DFT results

formula, system, method, remark, ¹¹⁵In C_Q [MHz]
amorphous InGaZnO₄ cooled from the melt at 3 K/ps, "In atom (bonded to 6 O; 3.91 Å from the defect) at interstitial H (charge +1; as a hydroxyl; nearest metals Zn at 2.4 Å, In at 2.7 Å, Zn at 2.9 Å, Ga at 3.0 Å and Zn at 3.0 Å)", LAK on r2SCAN geometries, "such values missed their lab check, which had only other elements; a learned potential made the glass; includes a lasting rearrangement of the glass", -114